First-principles data

crystal, space group, method, result, lab value
Ta2MoN3, P3, MACE-MPA-0 (machine-learned potential), Hill-averaged shear modulus GH 68.54 GPa; VRH Young's modulus 188.2 GPa; C11 373.7 GPa; C12 272.1 GPa; C13 167.3 GPa; C33 306.5 GPa, -
Na₂Nb₄O₁₁, No. 12, PBEsol, Hill-averaged shear modulus GH 23.18 GPa; VRH Young's modulus 61.19 GPa; VRH Poisson's ratio 0.320; polycrystalline longitudinal sound velocity 4.686 km/s; vt (polycrystal) 2.412 km/s, -
Zn4Te3Se, Pm-3m, SevenNet-0 (machine-learned potential), Hill-averaged shear modulus GH 20.52 GPa; VRH Young's modulus 54.65 GPa; C11 88.77 GPa; C12 36.77 GPa; C44 17.50 GPa; VRH Poisson's ratio 0.332, -
cubic BaO₃Ti, No. 221, PET-MAD-S 1.6+D3(BJ) (machine-learned potential), Hill-averaged shear modulus GH 117.5 GPa; VRH Young's modulus 287.2 GPa; C11 310.2 GPa; C12 103.4 GPa; C44 128.0 GPa, "Young's modulus = 120 GPa (cubic, ceramic, above Tc), C11 = 214 GPa (cubic), C12 = 140 GPa (cubic), C44 = 119 GPa (cubic); BaO3Ti (tetragonal, P4mm): shear modulus = 67 GPa (polycrystal, 293 K)"